| formula | case | functional | remark | kinetic energy left in the outward centre-of-mass motion of HfCl₂O once free of the surface, estimated for a recoil of 18.04 eV [eV] | kinetic energy left in the outward centre-of-mass motion of HfCl₂O once free of the surface, estimated for a recoil of 20.07 eV [eV] | kinetic energy left in the outward centre-of-mass motion of HfCl₂O once free of the surface, estimated for a recoil of 27.81 eV [eV] |
|---|---|---|---|---|---|---|
| HfO₂(1̄11) (monoclinic), bare then modified, O ⟶ 2 Cl at 0.8 nm⁻² | recoil ejection of HfCl2 from the surface, kick along the outward normal to the group HfCl2 as a whole with ligands that it shared with its neighbours, which has 5 Hf-O and 3 Cl-Hf bonds to the surface and whose Hf lies 1.77 Å below the highest atom, 1.31 nm² cell at 0 K | r²SCAN molecular dynamics | not checked against measurements | 0.55 | 2.14 | 8.29 |